Calculated properties

PtPd2Cu9 (P4/mmm, tetragonal), neutral Cu-site vacancy (V_Cu) (site 1 of 4), relative to the pure elements, supercell of 48 atoms by PET-OMat-S (machine-learned potential) → formation energy E_f 1.28 eV
ZrMoO4 (I41/amd, tetragonal), Hf substituting for Zr (Hf_Zr), site fraction 1/4 by PBEsol+U → theoretical maximum gap around the Fermi energy 2.615 eV, theoretical ε(lowest unoccupied) − ε(highest occupied) 2.615 eV
KMgSbBr5Cl (P1) by PET-OMat-S (machine-learned potential) → volume per atom 35.5 A^3/atom
LaMnGe (P4/nmm, tetragonal), neutral Mn on the La site (Mn_La), relative to the pure elements, supercell of 24 atoms by PBEsol → formation energy E_f 2.11 eV
SrGaSiH (P3m1, trigonal), Al substituting for Ga (Al_Ga), site fraction 1/9 by LDA (remark: doubtful: it includes the strain energy of another functional's geometry) → substitution energy -0.08 eV
Pu3Ga (Pm-3m), (311) surface, 4.0 Å film by PBEsol (remark: not the ground state) → electron work function 3.11 eV
HfTi2N3 (P4/nmm, tetragonal), O substituting for N (O_N) (next to 6 Ti), site fraction 1/24 by OFR2 → D(E) averaged from about 0.4 eV below to about 0.4 eV above EF 0.396 states/eV per atom
BaAu3Si (I4mm, tetragonal) by r2SCAN → D(E) averaged from about 0.2 eV below to about 0.2 eV above EF 0.418 states/eV per atom
YCuBC(100) slab (P4/nmm, tetragonal), film thickness 7.1 Å by r2SCAN → surface energy 2.08 J/m^2
Y4Pd3Cu (Pmm2, orthorhombic), neutral Y-site vacancy (V_Y) (next to 1 Cu and 6 Pd), 32 atoms/cell by PBEsol → D(E) averaged from about 0.4 eV below to about 0.4 eV above EF 0.681 states/eV per atom
LiAg3Ru2O6 (C2/m), (010) surface, 8.9 Å film by PBEsol+DMFT → largest persistent d-electron local moment in the paramagnet 0.706 μB, highest instantaneous on-site magnetic moment of the d electrons 1.578 μB
CrPd6Ru2 (Immm, orthorhombic) by PBEsol (remark: doubtful) → D(E) averaged from about 0.4 eV below to about 0.4 eV above EF 1.232 states/eV per atom, spin polarisation of the electronic states near the Fermi level 16.41 %, maximum atom-resolved spin moment 2.377 μB
HgCr2Se4 (I41/amd, tetragonal), Al substituting for Hg (Al_Hg), site fraction 1/4 by r²SCAN+rVV10 → D(E) averaged from about 0.4 eV below to about 0.4 eV above EF 0.179 states/eV per atom, spin polarisation of the electronic states near the Fermi level 83.14 %, net spin magnetisation per cell 24.82 μB, maximum atom-resolved spin moment 3.164 μB
LaCu4AsP2 (P4/nmm), neutral P-on-Cu antisite, 32-atom cell, from the pure elements by PET-MAD-S 1.6 (machine-learned potential) → formation energy E_f 1.73 eV
Cu2CdO4 (Fd-3m, cubic) by SevenNet-l3i5 (machine-learned potential) → formation energy from the elements -0.55 eV per atom
CaPt2 (P63/mmc), (10-10) surface, 13.9 Å film by SOGGA → D(E) averaged from about 0.2 eV below to about 0.2 eV above EF 0.645 states/eV per atom
CaCo2B2N (I4/mmm), (100) surface, 6.9 Å film by r2SCAN → electron work function 3.77 eV
B2 ScZn (Pm-3m), (110) surface, 7.0 Å film by r2SCAN → surface energy 1.45 J/m^2
Sc3Zn2Ga (P-3m1, trigonal), neutral Zn on the Ga site (Zn_Ga), relative to the pure elements, supercell of 36 atoms by r²SCAN+SOC (remark: doubtful: it includes the strain energy of another functional's geometry) → formation energy E_f 0.62 eV
Cs2NiP2S6 (P21/c, monoclinic), neutral P-site vacancy (V_P), 44 atoms/cell by HSE06 → avg. 1NN radial relaxation around the defect (+ outward, − inward) -0.651 Å, maximum displacement of a host atom from its unrelaxed position 2.159 Å
Ca2ScOsO6(010) slab (P21/c, monoclinic), film thickness 8.4 Å by r2SCAN (remark: not the ground state) → magnetic moment per atom 0.30 μB per atom
TiMo4(0001) slab (R-3m, rhombohedral), film thickness 9.1 Å by r2SCAN → electron work function 3.92 eV
BaNiO3 (P63mc, hexagonal), Sc substituting for Ba (Sc_Ba), site fraction 1/6 by HSE06 → substitution energy 0.51 eV
VCuZn6 (P4/mmm), neutral Zn-on-V antisite, 32-atom cell by HSE12s → D(E) averaged from about 0.4 eV below to about 0.4 eV above EF 0.235 states/eV per atom, spin polarisation of the electronic states near the Fermi level 3.79 %, net spin magnetisation per cell 7.482 μB, maximum atom-resolved spin moment 2.560 μB
Ta15ScNb14C15 (P31m) by HISS → D(E) averaged from about 0.4 eV below to about 0.4 eV above EF 0.217 states/eV per atom
V2W6CN7 (P3m1, trigonal) by MACE-MPA-0 (machine-learned potential) → polycrystalline shear modulus in the Voigt-Reuss-Hill approximation 165.2 GPa, polycrystalline Young's modulus (Hill) 433.6 GPa, elastic modulus C11 645.4 GPa, elastic modulus C12 315.1 GPa, elastic modulus C13 215.2 GPa, elastic modulus C33 686.6 GPa
YbPb(110) slab (P4/mmm, tetragonal), film thickness 7.5 Å by MVS (remark: doubtful) → electron work function 3.69 eV
V2GaC(11-20) slab (R-3m, rhombohedral), film thickness 5.8 Å by r2SCAN → electron work function 4.00 eV
wolframite-type MgWO4 by DD-r²SCANH → theoretical maximum gap around the Fermi energy 5.867 eV, theoretical ε(lowest unoccupied) − ε(highest occupied) 5.867 eV; vs experiment: band gap = 4.06 eV (wolframite, direct, optical absorption)
Pd6InSn7 (Cm, monoclinic) by r2SCAN → formation energy from the elements -0.43 eV per atom
Ti3VCo4(110) slab (P4/mmm, tetragonal), film thickness 4.1 Å by PBEsol+DMFT → largest persistent d-electron local moment in the paramagnet 0.455 μB, highest instantaneous on-site magnetic moment of the d electrons 2.033 μB, mass enhancement m*/m 1.363
Al7P3As4 (R3m, rhombohedral) by r2SCAN → unit-cell edge length a 3.953 Å, c-axis lattice parameter 67.80 Å